Computed values

crystal & case & theory & remark & result \\
\hline
Si–O bond cleavage in Si(OSiH$_3$)(OH)$_2$-OSiH$_3$ (a cluster model of SiO$_2$) by HF in aqueous solution & 3 additional explicit water molecules, 1 M etchant, associative mechanism & ωB97M-V/SMD//B3LYP-D4 & this method missed its lab check & Δ‡G at 25 °C (greatest increase from the reactants or any preceding local minimum) 55.1 kJ mol⁻¹; log10 of the pseudo-first-order Eyring rate constant per bond in s⁻¹ at 25 °C and 1 mol/L etchant 3.1; Eyring log(k$_2$/M⁻¹ s⁻¹) per bond at 25 °C and infinite dilution 3.1 \\
the aqueous cleavage of the Ge-Si bond of Ge(SiH3)F2-SiH3 (a cluster model of SiGe) by HF & 3 further explicit waters, etchant at 1 mol/L, direct path with no adduct & ωB97M-V/SMD//B3LYP-D4 & this method missed its lab check; ωB97M-V's barriers for Ge and SiGe are far above those from measured etch rates & Δ‡G at 25 °C (greatest increase from the reactants or any preceding local minimum) 161.0 kJ mol⁻¹; log10 of the pseudo-first-order Eyring rate constant per bond in s⁻¹ at 25 °C and 1 mol/L etchant -15.4; Eyring log(k$_2$/M⁻¹ s⁻¹) per bond at 25 °C and infinite dilution -15.4 \\
water-induced Mo–O bond scission in aqueous MoO$_2$(OH)-OMoO$_2$OH (a molecular model of MoO$_3$) & hydrolytic cleavage in neat water with 3 additional explicit waters & LC-ωPBE-D3(BJ)/SMD//B3LYP-D4 & this method missed its lab check; rough, as its top isn't a saddle; the metal has fewer neighbors than in many solids, so may react far more easily than its film; the metal may hold too few waters; ωB97M-V's barriers on metals are below measured ones; forms with a further bridge, which can be much lower, were left out & Δ‡G at 25 °C (greatest increase from the reactants or any preceding local minimum) 21.6 kJ mol⁻¹; common logarithm of the transition-state theory (TST) rate per bond per second in pure water at 25 °C 9.0 \\
Ge–Sn bond cleavage in GeH$_3$-SnH$_3$ (a cluster model of GeSn) by F⁻ in aqueous solution & 3 more waters included explicitly, 1 mol dm⁻³ etchant, proceeds directly with no adduct & ωB97M-V/SMD//B3LYP-D4 & this method missed its lab check & Δ‡G at 25 °C (greatest increase from the reactants or any preceding local minimum) 145.7 kJ mol⁻¹; log10 of the pseudo-first-order Eyring rate constant per bond in s⁻¹ at 25 °C and 1 mol/L etchant -12.7; Eyring log(k$_2$/M⁻¹ s⁻¹) per bond at 25 °C and infinite dilution -12.7 \\
the aqueous oxidation of the Si-Si bond of SiH(SiH3)2-SiH3 (a cluster model of silicon) by HOCl & 3 further explicit waters, etchant at 1 mol/L, one-step oxidation & ωB97M-V/C-PCM//B3LYP-D4 & this method missed its lab check & Δ‡G at 25 °C (greatest increase from the reactants or any preceding local minimum) 119.3 kJ mol⁻¹; log10 of the pseudo-first-order Eyring rate constant per bond in s⁻¹ at 25 °C and 1 mol/L etchant -8.1 \\
hydrolytic scission, facilitated by aqueous H$_3$PO$_4$, of the silicon–nitrogen bond in SiH$_2$(NH$_2$)-NHSiH$_3$ (a cluster representing hydrogen-rich nitride or polysilazane) & 3 additional explicit water molecules, 1 M etchant, associative mechanism & LC-ωPBE-D3(BJ)/SMD//B3LYP-D4 & this method missed its lab check; probably overstates the barrier, as another protonated group would leave first; ωB97M-V's Si-N barriers are far below those from measured etch rates & Δ‡G at 25 °C (greatest increase from the reactants or any preceding local minimum) 37.1 kJ mol⁻¹; log10 of the pseudo-first-order Eyring rate constant per bond in s⁻¹ at 25 °C and 1 mol/L etchant 6.3 \\
SiH(GeH$_3$)(SiH$_3$)-GeH$_3$ + H$_2$O$_2$ reaction in water (Si–Ge bond oxidation, cluster model of SiGe) & with 3 extra explicit solvent waters and 1 molar etchant, an alternative (concerted oxidation) to the lowest-lying pathway found & PBE0-D3(BJ)/SMD//B3LYP-D4 & this method missed its lab check; ωB97M-V's barriers for Ge and SiGe are far above those from measured etch rates & Δ‡G at 25 °C (greatest increase from the reactants or any preceding local minimum) 128.3 kJ mol⁻¹ \\
scission of the Si-N bond of Si(NH$_2$)$_2$F-NH$_2$ (a Si3N4 model cluster) by HF$_2$⁻ in aqueous solution & associative alternative to the lowest reaction path identified, at 1 M etchant with 3 more explicit waters & r2SCAN-D4/SMD//B3LYP-D4 & this method missed its lab check; ωB97M-V's Si-N barriers are far below those from measured etch rates & Δ‡G at 25 °C (greatest increase from the reactants or any preceding local minimum) 33.5 kJ mol⁻¹ \\
aqueous cleavage of the Si-O bond of SiF3-OSO2OH (a cluster model of SiO2 in sulfuric acid) by HF2⁻ & associative alternative to the lowest reaction path identified, at 1 M etchant with 3 more explicit waters & ωB97M-V/SMD//B3LYP-D4 & this method missed its lab check; rough, as a constrained structure stands in for a saddle & Δ‡G at 25 °C (greatest increase from the reactants or any preceding local minimum) 25.7 kJ mol⁻¹ \\
W–O bond cleavage in WO$_2$(OH)-OWO$_2$OH (a cluster model of WO$_3$) by OH⁻ in aqueous solution & hydrolysis in 1 M etchant with 6 extra explicit solvent waters & ωB97M-V/SMD//B3LYP-D4 & this method missed its lab check; the metal has fewer neighbors than in many solids, so may react far more easily than its film; the metal may hold too few waters; ωB97M-V's barriers on metals are below measured ones; forms with a further bridge, which can be much lower, were left out & Δ‡G at 25 °C (greatest increase from the reactants or any preceding local minimum) 16.2 kJ mol⁻¹; log10 of the pseudo-first-order Eyring rate constant per bond in s⁻¹ at 25 °C and 1 mol/L etchant 9.9 \\
the aqueous cleavage of the Si-Ge bond of Si(GeH3)3-GeH3 (a cluster model of SiGe) by OH⁻ & 3 further explicit waters, etchant at 1 mol/L, associative path & ωB97M-V/C-PCM//B3LYP-D4 & this method missed its lab check; ωB97M-V's barriers for Ge and SiGe are far above those from measured etch rates & Δ‡G at 25 °C (greatest increase from the reactants or any preceding local minimum) 58.2 kJ mol⁻¹; log10 of the pseudo-first-order Eyring rate constant per bond in s⁻¹ at 25 °C and 1 mol/L etchant 2.6 \\
aqueous cleavage of the Si-N bond of Si(NH2)3-N(SiH3)2 (a cluster model of silicon nitride) by NH2OH (by its O) & 3 additional explicit water molecules, 1 M etchant, associative mechanism & LC-ωPBE-D3(BJ)/SMD//B3LYP-D4 & this method missed its lab check; ωB97M-V's Si-N barriers are far below those from measured etch rates & Δ‡G at 25 °C (greatest increase from the reactants or any preceding local minimum) 73.9 kJ mol⁻¹; log10 of the pseudo-first-order Eyring rate constant per bond in s⁻¹ at 25 °C and 1 mol/L etchant -0.2 \\
aqueous cleavage of the In-N bond of [In(OH)3-NH2]⁻ (a cluster model of InN in an alkali) by acid hydrolysis with H3O⁺ & hydrolysis in 1 M etchant with 3 extra explicit solvent waters & PBE0-D3(BJ)/SMD//B3LYP-D4 & this method missed its lab check; the metal has fewer neighbors than in many solids, so may react far more easily than its film; the metal may hold too few waters; ωB97M-V's barriers on metals are below measured ones & Δ‡G at 25 °C (greatest increase from the reactants or any preceding local minimum) 40.9 kJ mol⁻¹; log10 of the pseudo-first-order Eyring rate constant per bond in s⁻¹ at 25 °C and 1 mol/L etchant 5.6 \\
wet-etch reaction in which aqueous OH⁻ cleaves the Si-N bond of SiH$_2$(NH$_2$)-NHSiH$_3$ (a molecular model of polysilazane or H-rich nitride) & associative alternative to the lowest reaction path identified, at 1 M etchant with 3 more explicit waters & r2SCAN-D4/SMD//B3LYP-D4 & this method missed its lab check; ωB97M-V's Si-N barriers are far below those from measured etch rates & Δ‡G at 25 °C (greatest increase from the reactants or any preceding local minimum) 44.0 kJ mol⁻¹ \\
Si-N bond scission by aqueous H$_2$SO$_4$ in Si(NH$_2$)$_2$(OH)-NHSiH$_3$ (a model cluster for Si3N4) & 1 M pre-complexed etchant, +3 explicit H2O, associative route & LC-ωPBE-D3(BJ)/SMD//B3LYP-D4 & this method missed its lab check; probably overstates the barrier, as another protonated group would leave first; ωB97M-V's Si-N barriers are far below those from measured etch rates & Δ‡G at 25 °C (greatest increase from the reactants or any preceding local minimum) 34.7 kJ mol⁻¹; log10 k (Eyring, per bond, k in s⁻¹, 25 °C, 1 M preassociated etchant) 6.7 \\
aqueous oxidation of the Si-Si bond of SiH2(OH)-Si(SiH3)2GeH3 (a cluster model of SiGe) by peracetic acid & with 3 extra explicit solvent waters and 1 molar etchant, an alternative (concerted oxidation) to the lowest-lying pathway found & ωB97M-V/C-PCM//B3LYP-D4 & this method missed its lab check & Δ‡G at 25 °C (greatest increase from the reactants or any preceding local minimum) 106.4 kJ mol⁻¹ \\